Computed values

## ScP3O9 [Cc, No. 9], absolute temperature 300 K
r²SCAN results
frequency at which the normalised accumulated lattice thermal conductivity reaches 90%: 281 cm^-1

## Tb3Os [Pnma, No. 62]
r²SCAN results
EFG tensor eigenvalue V_zz for Os: 14.2 ×10²¹ V/m²
osmium electric field gradient (EFG) asymmetry parameter: 0.02
magnitude of C_Q(Os): 296 MHz
highest pure quadrupole resonance frequency of osmium: 148 MHz

## Ba8PtAu2 [C2/m, No. 12], 197Au nuclear gamma resonance (NGR) spectrum
r²SCAN results
Au quadrupole splitting: -0.80 mm/s
EFG tensor eigenvalue V_zz for Au: -7.34 ×10²¹ V/m²
gold electric field gradient (EFG) asymmetry parameter: 0.41

## AgTaO3 [R3c, No. 161], absolute temperature 300 K
r²SCAN results
four-phonon scattering as a percentage of all scattering of heat-carrying phonons: 20
Wigner coherence term as a percentage of total κ_L: 19

## Cu(111)/BeF2(10-10) stack
r²SCAN+rVV10 with HSE06 band edges results
remark: this method failed a lab check: a barrier's change between two metals on one substrate
electron barrier height: 4.01 eV
hole barrier height: 7.05 eV

## MgPt6Zn8 [R-3, No. 148]
r²SCAN results
EFG tensor eigenvalue V_zz for Pt: -4.97 ×10²¹ V/m²
platinum electric field gradient (EFG) asymmetry parameter: 0.93

## HfMoMn4 [F-43m]
r²SCAN results
Curie-Weiss temperature θ_CW: -2130 K

## NiIr3 [Cmmm, No. 65]
r²SCAN results
quadratic spin-wave dispersion coefficient: 543 meV Å²
A_exch: 8.6 pJ/m

## YbHfIr2 [P4/mmm, No. 123]
r²SCAN results
magnitude of C_Q(Ir): 103 MHz
highest pure quadrupole resonance frequency of iridium: 51.6 MHz

## Sr4Ti3IrO12 [P4/m]
r²SCAN results
calculated fundamental gap including spin–orbit effects: 0.37 eV

## NiPt2 [Pnma]
r²SCAN + spin-orbit coupling results
magnetocrystalline anisotropy K: 2.27 MJ/m³
magnetic anisotropy energy (MAE): 0.60 meV per magnetic atom
μ₀H_a: 13 T
magnetic hardness parameter √(K/(μ₀M_s²)): 3.74
upper bound on (BH)_max: 40 kJ/m³

## MgO [P63/mmc, No. 194], positive charge carriers (holes)
HSE06 + spin-orbit coupling results
600 K Seebeck coefficient when doped to 1e+18 carriers per cubic centimeter: 772 uV/K
600 K Seebeck coefficient when doped to 1e+19 carriers per cubic centimeter: 573 uV/K
600 K Seebeck coefficient when doped to 1e+20 carriers per cubic centimeter: 377 uV/K
600 K Seebeck coefficient when doped to 1e+21 carriers per cubic centimeter: 193 uV/K